Computed values

With r²SCAN+rVV10, we obtain for Ag2HgGeTe2Se2 in C2, #5 a Bader volume averaged over Ag sites of 23.7 Å3, a Bader volume averaged over Hg sites of 28.3 Å3, a Bader volume averaged over Ge sites of 18.5 Å3, a Bader volume averaged over Te sites of 36.3 Å3 and a Bader volume averaged over Se sites of 29.9 Å3.
With r²SCAN+rVV10, we obtain for HgGe4Br8 in C2/m a Bader volume averaged over Hg sites of 45.8 Å3, a Bader volume averaged over Ge sites of 18.1 Å3 and a Bader volume averaged over Br sites of 35.7 Å3.
Calculations on La2Mn3FeGe4 in P-4m2 with r²SCAN yield a Bader volume averaged over La sites of 22.2 Å3, a Bader volume averaged over Mn sites of 14.4 Å3, a Bader volume averaged over Fe sites of 15.0 Å3 and a Bader volume averaged over Ge sites of 22.9 Å3.
Calculations on Au5Zn2In in Cmmm, #65 with r²SCAN yield a Bader volume averaged over Au sites of 19.8 Å3, a Bader volume averaged over Zn sites of 11.5 Å3 and a Bader volume averaged over In sites of 16.0 Å3.
With r²SCAN+U, we obtain for TlLa2NiO6 in P21/c, #14 a Bader volume averaged over Tl sites of 14.7 Å3, a Bader volume averaged over La sites of 18.1 Å3, a Bader volume averaged over Ni sites of 7.8 Å3 and a Bader volume averaged over O sites of 12.6 Å3.
With r²SCAN, we obtain for Y2Cu6Al in P-3m1, #164 a Bader volume averaged over Y sites of 15.1 Å3, a Bader volume averaged over Cu sites of 16.7 Å3 and a Bader volume averaged over Al sites of 13.1 Å3.
With r²SCAN+rVV10, we obtain for C5H4O2N2 in P21, #4 a Bader volume averaged over C sites of 8.0 Å3, a Bader volume averaged over H sites of 4.5 Å3, a Bader volume averaged over O sites of 16.7 Å3 and a Bader volume averaged over N sites of 15.0 Å3.
Calculations on SrCa2Ga2 in P4/mbm, #127 with r²SCAN yield a Bader volume averaged over Sr sites of 29.9 Å3, a Bader volume averaged over Ca sites of 17.2 Å3 and a Bader volume averaged over Ga sites of 42.8 Å3.
Calculations on Y2C in P63/mmc with r²SCAN yield a Bader volume averaged over Y sites of 23.6 Å3 and a Bader volume averaged over C sites of 21.2 Å3.
With r²SCAN, we obtain for Ti2Ta in P6/mmm, #191 a Bader volume averaged over Ti sites of 13.5 Å3 and a Bader volume averaged over Ta sites of 25.9 Å3.
Calculations on 3R-NbS2 in R3m with r²SCAN+rVV10 yield a Bader volume averaged over Nb sites of 12.6 Å3 and a Bader volume averaged over S sites of 23.3 Å3.
With r²SCAN, we obtain for Ca2SnO4 (dicalcium stannate) in Imma, #74 a Bader volume averaged over Ca sites of 12.9 Å3, a Bader volume averaged over Sn sites of 10.5 Å3 and a Bader volume averaged over O sites of 16.5 Å3.
Calculations on BeTe (beryllium telluride) in P42/mnm, #136 with r²SCAN yield a Bader volume averaged over Be sites of 3.1 Å3 and a Bader volume averaged over Te sites of 44.5 Å3.
Calculations on Ba7BiSb2O2 in I4/mmm with r²SCAN+rVV10 yield a Bader volume averaged over Ba sites of 29.2 Å3, a Bader volume averaged over Bi sites of 55.3 Å3, a Bader volume averaged over Sb sites of 58.9 Å3 and a Bader volume averaged over O sites of 16.4 Å3.
Calculations on Mg4PdSn3 in P4/mmm with r²SCAN yield a Bader volume averaged over Mg sites of 7.1 Å3, a Bader volume averaged over Pd sites of 30.7 Å3 and a Bader volume averaged over Sn sites of 37.3 Å3.
With r²SCAN, we obtain for Ba3YPd2O9 in P63/mmc, #194 a Bader volume averaged over Ba sites of 23.1 Å3, a Bader volume averaged over Y sites of 11.4 Å3, a Bader volume averaged over Pd sites of 10.3 Å3 and a Bader volume averaged over O sites of 13.2 Å3.
Calculations on CrBr2F2 in Cmmm, #65 with r²SCAN+U+rVV10 yield a Bader volume averaged over Cr sites of 8.4 Å3, a Bader volume averaged over Br sites of 31.0 Å3 and a Bader volume averaged over F sites of 13.7 Å3.
Calculations on LiPb2SbTe4 in P2/m with r²SCAN+rVV10 yield a Bader volume averaged over Li sites of 4.3 Å3, a Bader volume averaged over Pb sites of 27.3 Å3, a Bader volume averaged over Sb sites of 25.6 Å3 and a Bader volume averaged over Te sites of 40.8 Å3.
With r²SCAN+rVV10, we obtain for SrLuCuTe3 in Cmcm, #63 a Bader volume averaged over Sr sites of 20.3 Å3, a Bader volume averaged over Lu sites of 15.4 Å3, a Bader volume averaged over Cu sites of 15.8 Å3 and a Bader volume averaged over Te sites of 40.0 Å3.
Calculations on Ac2MnSnS6 in P21/c, #14 with r²SCAN yield a Bader volume averaged over Mn sites of 11.2 Å3, a Bader volume averaged over Ac sites of 24.0 Å3, a Bader volume averaged over Sn sites of 14.7 Å3 and a Bader volume averaged over S sites of 27.3 Å3.
Calculations on ZrNi15Si4 in P4/mmm, #123 with r²SCAN yield a Bader volume averaged over Zr sites of 11.6 Å3, a Bader volume averaged over Ni sites of 10.8 Å3 and a Bader volume averaged over Si sites of 10.9 Å3.
Calculations on LiSrP in P-6m2 with r²SCAN yield a Bader volume averaged over Li sites of 3.7 Å3, a Bader volume averaged over Sr sites of 21.0 Å3 and a Bader volume averaged over P sites of 42.8 Å3.
Calculations on YRu2RhB2 in Cmmm with r²SCAN yield a Bader volume averaged over Y sites of 14.1 Å3, a Bader volume averaged over Ru sites of 16.1 Å3, a Bader volume averaged over Rh sites of 16.3 Å3 and a Bader volume averaged over B sites of 7.9 Å3.
With r²SCAN+rVV10, we obtain for ordered K0.5Li0.5NpTe2 in Cmcm, #63 a Bader volume averaged over K sites of 22.7 Å3, a Bader volume averaged over Li sites of 3.7 Å3, a Bader volume averaged over Np sites of 24.1 Å3 and a Bader volume averaged over Te sites of 48.8 Å3.